Calculated properties

W at the Σ11 (113)[11̄0] symmetric tilt grain boundary of fcc Ir (one solute atom per 0.86 nm²) was studied in PBEsol (remark: the same calculation in r2SCAN missed its lab check), where its energy change on moving the solute from a substitutional site in bulk Ir to the most stable segregation site equals -0.06 eV. S segregant at the N-terminated Ir(111)/TiN(111) coincidence interface (one solute atom per 1.02 nm², matched at 16:13 surface cells, rotated by 13.9°, TiN strained by 0.8% and 0.8%) was studied in r²SCAN (remark: not checked against measurements; an idealized interface, with no sites tried inside the TiN), where its energy change on moving the solute from a substitutional site in bulk Ir to the most stable segregation site equals -2.56 eV.